Calculations on Al-doped anatase TiO2 with 1 Al on the Ti sublattice and 1 Li at interstitial sites per 8 f.u. (lowest-energy config. found, stress = 0, SG P222, ideal anatase axes, a ≤ b, single domain, const. strain, T = 0 K) with DFT (LDA) (remark: the same calculation in r2SCAN+rVV10 missed its lab check) yield a permittivity between fields of ±1 MV/cm (along b) of 50.4, a polarization induced by 1 MV/cm (along b) of 4.38 μC/cm² and an energy density stored at 1 MV/cm (along b) of 2.18 J/cm³. Calculations on perovskite SrTiO3:Sn (2 Sn_Ti per 8 f.u.) (one quasi-random cell, stress-free, space group Cmc21, pseudocubic axes a ≤ b ≤ c, single domain at 0 K and fixed strain) with r2SCAN+rVV10 with PBEsol's Born charges and ε∞ (remark: this method missed its lab check; the cell is polar, so this may be a frozen ferroelectric's response; its symmetry isn't settled; omits the quantum motion that keeps real SrTiO3 non-polar) yield a permittivity between fields of ±1 MV/cm (along c) of 128, a polarization induced by 1 MV/cm (along c) of 11.26 μC/cm² and an energy density stored at 1 MV/cm (along c) of 3.40 J/cm³.